[r²SCAN+rVV10] Nb2O5(100) (C2/c) on AlN(11-20) (P6_3mc): work of separation per unit area = 2.67 J/m2, shortest interatomic distance across the interface = 1.81 Å, interfacial dipole shift = 1.23 eV
[r²SCAN+rVV10] MoS2(0001) (R3m) on CaB2O4(001) (Pbcn): work of separation per unit area = 0.288 J/m2, shortest interatomic distance across the interface = 3.00 Å, interfacial dipole shift = -0.104 eV